Simulation summary

F-covered AlN(0001) (3 F per 4 topmost Al), surface Al atom (bonded to F and 2 N, and to F of the adsorbate; 1.8 Å below the adsorbate-free surface's top heavy atom) beside reacted CF2 (split into C (on Al and N) and 2 × F (on Al)), coverage 1.00 per nm² by r2SCAN ΔSCF on r2SCAN+rVV10 geometries (remark: its lab check passed, but had no case like this; the slab has an unscreened polarization field; the slab's own field lowers the top's lines by roughly 0.55 eV against the substrate's; other products may be lower) → Al 2p3/2 BE shift from the substrate signal 0.77 eV, initial-state contribution to the Al 2p3/2 core-level shift relative to the substrate peak 0.14 eV
I substituting for one Si atom in the top layer of Si/Ti-terminated Ti5Si3(0001), I relaxes off the site by r2SCAN+rVV10 on rescaled rev-vdW-DF2 geometries (remark: the same calculation in rev-vdW-DF2 missed its lab check on pure metals; the slab may have a lower magnetic state; reference state: run without spin, though it may be magnetic) → segregation energy relative to the equivalent site 5.1 Å below the surface (negative if this site is favored) -3.67 eV